Calculated properties

## gas-phase reaction WCl$_{6}$ + H$_{2}$O$_{2}$ → W(OOH)Cl$_{5}$ + HCl
r2SCAN-D4//ωB97X-D3(BJ) results
remark: the same calculation in ωB97M-V missed its lab check on transition metals' reaction enthalpies
reaction enthalpy at 298 K: -36.1 kJ/mol

## gas-phase reaction W(OH)Cl₄ + H₂O → W(OH)₂Cl₃ + HCl
PW6B95-D3(BJ)//ωB97X-D3(BJ) results
remark: the same calculation in ωB97M-V missed its lab check on transition metals' reaction enthalpies; strong spin-orbit coupling is left out
reaction enthalpy at 298 K: -3.3 kJ/mol

## gas-phase addition Mo((CH3)3CN)2Cl2 + SiH4 → MoH(SiH3NC(CH3)3)((CH3)3CN)Cl2
PW6B95-D3(BJ)//ωB97X-D3(BJ) results
remark: not checked against measurements
reaction enthalpy at 298 K: -19.4 kJ/mol

## oxidative addition RhH(CO)$_{3}$(g) + SiHCl$_{3}$(g) → RhH$_{2}$(SiCl$_{3}$)(CO)$_{3}$(g)
PBE0-D3(BJ)//ωB97X-D3(BJ) results
remark: the same calculation in ωB97M-V missed its lab check on transition metals' reaction enthalpies
reaction enthalpy at 298 K: -73.6 kJ/mol

## the gas-phase ligand exchange Mo(CH2CHCH2)Cp(CO)2 + GeH4 → MoHCp(CO)2 + GeH3CH2CHCH2
ωB97M-V//ωB97X-D3(BJ) results
remark: not checked against measurements
reaction enthalpy at 298 K: 156.5 kJ/mol
Gibbs energy of reaction at 100 °C and 1 bar: 131.7 kJ/mol
Gibbs energy of reaction at 200 °C and 1 bar: 125.2 kJ/mol
Gibbs energy of reaction at 300 °C and 1 bar: 118.6 kJ/mol
Gibbs energy of reaction at 400 °C and 1 bar: 112.0 kJ/mol

## gas-phase ligand exchange between SnH$_{2}$(CH$_{3}$)$_{2}$ and AlH$_{3}$ to form SnH$_{3}$(CH$_{3}$) and AlH$_{2}$(CH$_{3}$)
PBE0-D3(BJ)//ωB97X-D3(BJ) results
remark: not checked against measurements
reaction enthalpy at 298 K: -22.7 kJ/mol

## oxidative addition RuH$_{2}$(PF$_{3}$)$_{3}$(g) + HI(g) → RuH$_{3}$I(PF$_{3}$)$_{3}$(g)
PBE0-D3(BJ)//ωB97X-D3(BJ) results
remark: the same calculation in ωB97M-V missed its lab check on transition metals' reaction enthalpies; a species has a lower, rearranged form
reaction enthalpy at 298 K: -100.7 kJ/mol

## gas-phase reaction MoO2Br2 + Si(NH2)4 → MoO2(NH2)Br + SiBr(NH2)3, second reactant: a molecular model of an amino group; surface modeled: silicon nitride
PBE0-D3(BJ)//ωB97X-D3(BJ) results
remark: not checked against measurements; the pair has a much lower bound form, so the molecule may stay on the site instead
reaction enthalpy at 298 K: 4.9 kJ/mol

## gas-phase ligand exchange between MoO$_{2}$F$_{2}$ and SiH$_{2}$I$_{2}$ to form MoO$_{2}$FI and SiH$_{2}$FI
CCSD(T)//ωB97X-D3(BJ) results
remark: not checked against measurements
reaction enthalpy at 298 K: -66.3 kJ/mol

## protonolysis reaction RhCl₃ + CH₃C(O)OH → Rh(CH₃C(O)O)Cl₂ + HCl in the gas phase
PBE0-D3(BJ)//ωB97X-D3(BJ) results
remark: the same calculation in ωB97M-V missed its lab check on transition metals' reaction enthalpies; a ground state's spin is unsure
reaction enthalpy at 298 K: -34.8 kJ/mol

## gas-phase protolytic ligand exchange between Rh(CH$_{2}$CHCH$_{2}$)(CO)$_{2}$ and CH$_{3}$C(O)OH forming Rh(CH$_{3}$C(O)O)(CO)$_{2}$ and CH$_{3}$CHCH$_{2}$
CCSD(T)//ωB97X-D3(BJ) results
remark: the same calculation in ωB97M-V missed its lab check on transition metals' reaction enthalpies
reaction enthalpy at 298 K: -9.5 kJ/mol

## gas-phase ligand exchange Ni(dmap)2 + SiH(CH3)3 → NiH(dmap) + Si(CH3)3(OCH(CH2N(CH3)2)(CH3)), dmap: 1-dimethylamino-2-propoxide
ωB97M-V//ωB97X-D3(BJ) results
remark: not checked against measurements
reaction enthalpy at 298 K: 62.8 kJ/mol
Gibbs energy of reaction at 100 °C and 1 bar: 38.8 kJ/mol
Gibbs energy of reaction at 200 °C and 1 bar: 32.6 kJ/mol
Gibbs energy of reaction at 300 °C and 1 bar: 26.4 kJ/mol
Gibbs energy of reaction at 400 °C and 1 bar: 20.2 kJ/mol

## gas-phase protolysis Pt(MeCp)(CH3)(NH2)2 + NH3 → Pt(MeCp)(NH2)3 + CH4
PW6B95-D3(BJ)//ωB97X-D3(BJ) results
remark: the same calculation in ωB97M-V missed its lab check on transition metals' reaction enthalpies; a ground state's spin is unsure
reaction enthalpy at 298 K: 28.0 kJ/mol

## gas-phase ligand exchange between Nb(CH$_{3}$)Cl$_{4}$ and Al(CH$_{3}$)$_{3}$ to form Nb(CH$_{3}$)$_{2}$Cl$_{3}$ and Al(CH$_{3}$)$_{2}$Cl
r2SCAN-D4//ωB97X-D3(BJ) results
remark: not checked against measurements
reaction enthalpy at 298 K: -38.1 kJ/mol

## gas-phase ligand exchange between WHCl$_{4}$ and SiH$_{4}$ to form WH$_{2}$Cl$_{3}$ and SiH$_{3}$Cl
CCSD(T)//ωB97X-D3(BJ) results
remark: not checked against measurements; a structure keeps a stray imaginary mode; strong spin-orbit coupling is left out
reaction enthalpy at 298 K: -13.1 kJ/mol

## gas-phase abstraction reaction of Ta(CH$_{3}$)$_{3}$Cl$_{2}$ with CH$_{3}$ to give Ta(CH$_{3}$)$_{3}$Cl and CH$_{3}$Cl
r2SCAN-D4//ωB97X-D3(BJ) results
remark: the same calculation in ωB97M-V missed its lab check on transition metals' reaction enthalpies; strong spin-orbit coupling is left out
reaction enthalpy at 298 K: 95.2 kJ/mol

## gas-phase reaction GeH₄ + (CH₃)₂NNH₂ → GeH₃NHN(CH₃)₂ + H₂
CCSD(T)//ωB97X-D3(BJ) results
reaction enthalpy at 298 K: 5.7 kJ/mol

## the gas-phase protolysis GaF3 + CH3C(O)OH → Ga(CH3C(O)O)F2 + HF
r2SCAN-D4//ωB97X-D3(BJ) results
reaction enthalpy at 298 K: -61.3 kJ/mol

## the gas-phase oxidative addition Co(CO)3 + HBr → CoHBr(CO)3
ωB97M-V//ωB97X-D3(BJ) results
remark: this method missed its lab check on transition metals' reaction enthalpies; the path may end in a higher isomer of the product
reaction enthalpy at 298 K: -91.5 kJ/mol
Gibbs energy of reaction at 100 °C and 1 bar: -41.6 kJ/mol
Gibbs energy of reaction at 200 °C and 1 bar: -27.7 kJ/mol
Gibbs energy of reaction at 300 °C and 1 bar: -13.9 kJ/mol
Gibbs energy of reaction at 400 °C and 1 bar: -0.1 kJ/mol

## gas-phase ligand exchange Ni(CH2CHCH2)Cp + SiF4 → NiCpF + SiF3CH2CHCH2
ωB97M-V//ωB97X-D3(BJ) results
remark: not checked against measurements
reaction enthalpy at 298 K: 110.8 kJ/mol
Gibbs energy of reaction at 100 °C and 1 bar: 90.7 kJ/mol
Gibbs energy of reaction at 200 °C and 1 bar: 86.4 kJ/mol
Gibbs energy of reaction at 300 °C and 1 bar: 82.2 kJ/mol
Gibbs energy of reaction at 400 °C and 1 bar: 78.2 kJ/mol

## gas-phase ligand exchange between InH$_{2}$(CH$_{3}$) and SiH$_{4}$ to form InH$_{3}$ and SiH$_{3}$CH$_{3}$
PBE0-D3(BJ)//ωB97X-D3(BJ) results
remark: not checked against measurements
reaction enthalpy at 298 K: -21.8 kJ/mol

## oxidative addition MoI$_{4}$(g) + CH$_{4}$(g) → MoH(CH$_{3}$)I$_{4}$(g)
PBE0-D3(BJ)//ωB97X-D3(BJ) results
remark: the same calculation in ωB97M-V missed its lab check on transition metals' reaction enthalpies
reaction enthalpy at 298 K: 191.1 kJ/mol

## reaction Ti(CH$_{3}$CH(CH$_{3}$)O)4(g) + Si$_{2}$H$_{6}$(g) → Ti(CH$_{3}$CH(CH$_{3}$)O)3(SiH$_{3}$)(g) + SiH$_{3}$OCH(CH$_{3}$)$_{2}$(g)
PBE0-D3(BJ)//ωB97X-D3(BJ) results
remark: not checked against measurements
reaction enthalpy at 298 K: 54.8 kJ/mol

## reaction Zr(N(CH$_{3}$)$_{2}$)4(g) + SiH$_{4}$(g) → Zr(N(CH$_{3}$)$_{2}$)3(SiH$_{3}$)(g) + HN(CH$_{3}$)$_{2}$(g)
PBE0-D3(BJ)//ωB97X-D3(BJ) results
remark: not checked against measurements
reaction enthalpy at 298 K: 68.8 kJ/mol